Relaxed structures from a DFT study of these cases:
- Si in place of one N atom in the top plane of the TiN(100) surface
- Si in place of one N atom 2.1 Å below the TiN(100) surface
- Si in place of one N atom 4.3 Å below the TiN(100) surface

They can include metastable forms, forms that only their symmetry keeps from distorting, and reference structures, such as a clean host or a free molecule. Many lattices were held, and may come from another functional. Learned potentials proposed many of the starting structures, and made any amorphous part.

A slab (47 N, 1 Si and 48 Ti atoms), relaxed in rev-vdW-DF2 with the first 32 atoms held:
96
Lattice="8.4645 0 0 0 8.4645 0 0 0 24.1" pbc="T T F"
N 0 0 5.5
Ti 2.116 0 5.5
N 4.232 0 5.5
Ti 6.348 0 5.5
Ti 0 2.116 5.5
N 2.116 2.116 5.5
Ti 4.232 2.116 5.5
N 6.348 2.116 5.5
N 0 4.232 5.5
Ti 2.116 4.232 5.5
N 4.232 4.232 5.5
Ti 6.348 4.232 5.5
Ti 0 6.348 5.5
N 2.116 6.348 5.5
Ti 4.232 6.348 5.5
N 6.348 6.348 5.5
Ti 0 0 7.616
N 2.116 0 7.616
Ti 4.232 0 7.616
N 6.348 0 7.616
N 0 2.116 7.616
Ti 2.116 2.116 7.616
N 4.232 2.116 7.616
Ti 6.348 2.116 7.616
Ti 0 4.232 7.616
N 2.116 4.232 7.616
Ti 4.232 4.232 7.616
N 6.348 4.232 7.616
N 0 6.348 7.616
Ti 2.116 6.348 7.616
N 4.232 6.348 7.616
Ti 6.348 6.348 7.616
N 0 0 9.733
Ti 0 2.116 9.72
N 2.115 2.116 9.735
Ti 4.232 2.116 9.719
N 6.349 2.116 9.735
N 0 4.232 9.733
Ti 2.114 4.234 9.729
N 4.232 4.233 9.735
Ti 6.351 4.234 9.729
Ti 0 6.348 9.738
N 2.116 6.348 9.733
Ti 4.232 6.348 9.72
N 6.349 6.348 9.733
Ti 2.114 8.462 9.729
N 4.232 8.463 9.735
Ti 6.351 8.462 9.729
N 2.117 0.001 11.816
N 6.347 0.001 11.816
N 0 2.116 11.812
N 4.232 2.116 11.8
N 2.117 4.231 11.816
N 6.347 4.231 11.816
N 0 6.348 11.835
N 4.232 6.348 11.812
Ti 0 0.006 11.866
Ti 4.232 0.007 11.857
Ti 2.123 2.116 11.857
Ti 6.341 2.116 11.857
Ti 0 4.226 11.866
Ti 4.232 4.225 11.857
Ti 2.122 6.348 11.866
Ti 6.342 6.348 11.866
Ti 0 2.116 13.899
Ti 4.232 2.116 13.883
Ti 2.087 4.261 13.916
Ti 6.377 4.261 13.916
Ti 0 6.348 13.888
Ti 4.232 6.348 13.899
Ti 2.087 8.435 13.917
Ti 6.377 8.435 13.916
N 4.232 0.003 13.956
N 2.119 2.116 13.956
N 6.345 2.116 13.956
N 0 4.234 13.996
N 4.232 4.229 13.956
N 2.114 6.348 13.996
N 6.35 6.348 13.996
N 0 8.463 13.996
Ti 4.232 0.033 15.926
Ti 2.148 2.116 15.926
Ti 6.315 2.116 15.926
Ti 4.232 4.199 15.926
Ti -0.001 0.104 16.007
Ti -0.001 4.128 16.008
Ti 2.22 6.348 16.008
Ti 6.244 6.348 16.007
N 2.142 0.026 16.059
N 6.321 0.026 16.059
N 0 2.116 16.143
N 4.232 2.116 16.101
N 2.142 4.205 16.059
N 6.321 4.206 16.059
N 4.232 6.348 16.144
Si 0 6.348 17.253

A slab (47 N, 1 Si and 48 Ti atoms), relaxed in rev-vdW-DF2 with the first 32 atoms held:
96
Lattice="8.4645 0 0 0 8.4645 0 0 0 24.1" pbc="T T F"
N 0 0 5.5
Ti 2.116 0 5.5
N 4.232 0 5.5
Ti 6.348 0 5.5
Ti 0 2.116 5.5
N 2.116 2.116 5.5
Ti 4.232 2.116 5.5
N 6.348 2.116 5.5
N 0 4.232 5.5
Ti 2.116 4.232 5.5
N 4.232 4.232 5.5
Ti 6.348 4.232 5.5
Ti 0 6.348 5.5
N 2.116 6.348 5.5
Ti 4.232 6.348 5.5
N 6.348 6.348 5.5
Ti 0 0 7.616
N 2.116 0 7.616
Ti 4.232 0 7.616
N 6.348 0 7.616
N 0 2.116 7.616
Ti 2.116 2.116 7.616
N 4.232 2.116 7.616
Ti 6.348 2.116 7.616
Ti 0 4.232 7.616
N 2.116 4.232 7.616
Ti 4.232 4.232 7.616
N 6.348 4.232 7.616
N 0 6.348 7.616
Ti 2.116 6.348 7.616
N 4.232 6.348 7.616
Ti 6.348 6.348 7.616
N 0 0 9.742
Ti 2.116 0.003 9.727
N 4.232 0 9.741
Ti 6.348 0.007 9.72
N 2.116 2.116 9.735
Ti 4.239 2.116 9.72
N 6.348 2.116 9.74
Ti 8.458 2.116 9.72
N 0 4.232 9.741
Ti 2.116 4.229 9.727
N 4.232 4.232 9.741
Ti 6.348 4.226 9.72
N 2.116 6.349 9.706
Ti 4.235 6.349 9.728
N 6.348 6.349 9.735
Ti 8.461 6.349 9.727
N 2.116 0.009 11.823
N 6.348 0.003 11.82
N 4.235 2.117 11.82
N 8.461 2.117 11.82
N 2.116 4.223 11.823
N 6.348 4.229 11.82
Ti 2.116 6.349 11.762
N 4.241 6.349 11.823
N 8.455 6.349 11.823
Ti 4.237 0.005 11.872
Ti 8.46 0.005 11.872
Ti 2.116 2.117 11.852
Ti 6.348 2.116 11.871
Ti 4.237 4.228 11.872
Ti 8.46 4.228 11.872
Ti 6.348 6.348 11.852
Ti 2.116 0.155 13.912
Ti 0.003 2.116 13.933
Ti 4.229 2.116 13.933
Ti 2.116 4.078 13.912
Ti 6.348 4.235 13.933
Ti 4.387 6.349 13.912
Ti 8.309 6.349 13.912
Ti 6.348 8.462 13.933
N 4.247 0.015 13.995
N 8.449 0.015 13.995
N 2.116 2.116 14.004
N 6.348 2.116 13.989
N 4.247 4.217 13.995
N 8.449 4.217 13.995
N 6.348 6.349 14.004
Si 2.116 6.349 14.15
Ti 2.116 2.117 16
Ti 6.348 2.116 15.967
Ti 0.004 4.237 15.983
Ti 4.227 4.238 15.983
Ti 6.348 6.349 16
Ti 0.005 8.46 15.983
Ti 4.227 8.46 15.983
N 6.348 0.011 16.132
N 4.243 2.116 16.132
N 8.453 2.116 16.132
N 6.348 4.221 16.132
N 2.116 0.022 16.239
N 2.116 4.21 16.239
N 4.254 6.349 16.239
N 8.442 6.349 16.24
Ti 2.115 6.348 16.396

A slab (47 N, 1 Si and 48 Ti atoms), relaxed in rev-vdW-DF2 with the first 32 atoms held:
96
Lattice="8.4645 0 0 0 8.4645 0 0 0 24.1" pbc="T T F"
N 0 0 5.5
Ti 2.116 0 5.5
N 4.232 0 5.5
Ti 6.348 0 5.5
Ti 0 2.116 5.5
N 2.116 2.116 5.5
Ti 4.232 2.116 5.5
N 6.348 2.116 5.5
N 0 4.232 5.5
Ti 2.116 4.232 5.5
N 4.232 4.232 5.5
Ti 6.348 4.232 5.5
Ti 0 6.348 5.5
N 2.116 6.348 5.5
Ti 4.232 6.348 5.5
N 6.348 6.348 5.5
Ti 0 0 7.616
N 2.116 0 7.616
Ti 4.232 0 7.616
N 6.348 0 7.616
N 0 2.116 7.616
Ti 2.116 2.116 7.616
N 4.232 2.116 7.616
Ti 6.348 2.116 7.616
Ti 0 4.232 7.616
N 2.116 4.232 7.616
Ti 4.232 4.232 7.616
N 6.348 4.232 7.616
N 0 6.348 7.616
Ti 2.116 6.348 7.616
N 4.232 6.348 7.616
Ti 6.348 6.348 7.616
Ti 4.232 2.116 9.604
Ti 0 2.116 9.713
N 2.101 2.116 9.738
N 6.364 2.116 9.738
Ti 2.108 4.24 9.732
N 4.232 4.248 9.738
Ti 6.356 4.24 9.732
Ti 0 6.349 9.728
Ti 4.232 6.348 9.713
N 4.232 8.449 9.738
Ti 2.109 8.457 9.732
Ti 6.356 8.457 9.732
N 0 0 9.758
N 0 4.232 9.758
N 2.116 6.349 9.758
N 6.348 6.349 9.758
N 0 2.116 11.84
N 0 6.349 11.85
N 4.232 6.348 11.84
Ti 1.965 2.116 11.923
Si 4.232 2.116 11.887
Ti 6.5 2.116 11.923
Ti 0 4.246 11.905
N 2.097 4.251 11.86
N 6.367 4.251 11.86
Ti 4.232 4.383 11.923
Ti 2.102 6.348 11.905
Ti 6.362 6.348 11.905
Ti 4.232 8.313 11.923
N 2.097 8.446 11.86
N 6.367 8.446 11.86
Ti 0 8.451 11.905
Ti 2.118 0.002 13.977
Ti 6.347 0.002 13.978
Ti 0 2.116 14.003
N 0 4.236 14.02
Ti 2.118 4.231 13.978
Ti 6.347 4.231 13.978
Ti 0 6.348 13.968
N 2.112 6.349 14.02
Ti 4.232 6.349 14.003
N 6.352 6.349 14.021
N 0 8.461 14.02
N 2.1 2.116 14.057
N 6.365 2.116 14.057
N 4.232 4.249 14.057
N 4.232 8.448 14.057
Ti 4.232 2.116 14.17
Ti 2.1 2.116 16.041
Ti 6.365 2.116 16.041
Ti 0 4.249 16
Ti 4.232 4.249 16.041
Ti 2.1 6.349 16
Ti 6.365 6.349 16.001
Ti 0 8.449 16
Ti 4.232 8.448 16.041
N 0 2.116 16.185
N 2.11 4.239 16.179
N 6.355 4.239 16.179
N 0 6.349 16.171
N 4.232 6.349 16.185
N 2.11 8.458 16.179
N 6.355 8.458 16.179
N 4.232 2.116 16.285
